First-principles data

When Al2Ni6Zr3 (Im-3m) is calculated with r²SCAN, quasi-harmonic to first order, the mean linear thermal expansion at 300 K by r2SCAN is 10.5 10⁻⁶/K, the mean linear thermal expansion from 300 to 1000 K by r2SCAN is 11.4 10⁻⁶/K, the mean Grüneisen parameter at 300 K by r2SCAN is 1.76 and the thermal pressure coefficient at 300 K by r2SCAN is 4.80 MPa/K.
When hexagonal NbSi2 is calculated with r²SCAN, quasi-harmonic to first order, the mean linear thermal expansion at 300 K by r2SCAN is 7.2 10⁻⁶/K, the mean linear thermal expansion from 300 to 1000 K by r2SCAN is 8.0 10⁻⁶/K, the mean Grüneisen parameter at 300 K by r2SCAN is 1.56 and the thermal pressure coefficient at 300 K by r2SCAN is 3.87 MPa/K. As measured, it has a linear thermal expansion coefficient of 8.5 10⁻⁶/K (hexagonal).
We ran r²SCAN, quasi-harmonic to first order on CaPd2Si (Pnma) and found that its mean linear thermal expansion at 300 K by r2SCAN is 13.3 10⁻⁶/K, its mean linear thermal expansion from 300 to 1000 K by r2SCAN is 14.01 10⁻⁶/K, its mean Grüneisen parameter at 300 K by r2SCAN is 1.90 and its thermal pressure coefficient at 300 K by r2SCAN is 4.19 MPa/K.
When chalcopyrite SnZnP2 is calculated with r²SCAN, quasi-harmonic to first order, the mean linear thermal expansion at 300 K by r2SCAN is 6.2 10⁻⁶/K, the mean linear thermal expansion from 300 to 1000 K by r2SCAN is 7.0 10⁻⁶/K, the mean Grüneisen parameter at 300 K by r2SCAN is 0.82, the thermal pressure coefficient at 300 K by r2SCAN is 1.35 MPa/K, the thermal expansion along a at 300 K by r2SCAN is 6.1 10⁻⁶/K and the thermal expansion along b at 300 K by r2SCAN is 6.1 10⁻⁶/K.
When ZrY5N6 (C2/m) is calculated with r²SCAN, quasi-harmonic to first order, the mean linear thermal expansion at 300 K by r2SCAN is 7.9 10⁻⁶/K, the mean linear thermal expansion from 300 to 1000 K by r2SCAN is 8.93 10⁻⁶/K, the mean Grüneisen parameter at 300 K by r2SCAN is 1.77 and the thermal pressure coefficient at 300 K by r2SCAN is 4.27 MPa/K.
When L12 Pd3La is calculated with r²SCAN, quasi-harmonic to first order, the mean linear thermal expansion at 300 K by r2SCAN is 14.6 10⁻⁶/K, the mean linear thermal expansion from 300 to 1000 K by r2SCAN is 14.9 10⁻⁶/K, the mean Grüneisen parameter at 300 K by r2SCAN is 2.33 and the thermal pressure coefficient at 300 K by r2SCAN is 5.11 MPa/K.
We ran r²SCAN, quasi-harmonic to first order on epsilon-NiIn (P6/mmm) and found that its mean linear thermal expansion at 300 K by r2SCAN is 11.7 10⁻⁶/K, its mean linear thermal expansion from 300 to 1000 K by r2SCAN is 12.3 10⁻⁶/K, its mean Grüneisen parameter at 300 K by r2SCAN is 1.72 and its thermal pressure coefficient at 300 K by r2SCAN is 4.02 MPa/K.
When L21 AlNi2Sc is calculated with r²SCAN, quasi-harmonic to first order, the mean linear thermal expansion at 300 K by r2SCAN is 12.27 10⁻⁶/K, the mean linear thermal expansion from 300 to 1000 K by r2SCAN is 13.1 10⁻⁶/K, the mean Grüneisen parameter at 300 K by r2SCAN is 1.83 and the thermal pressure coefficient at 300 K by r2SCAN is 5.19 MPa/K.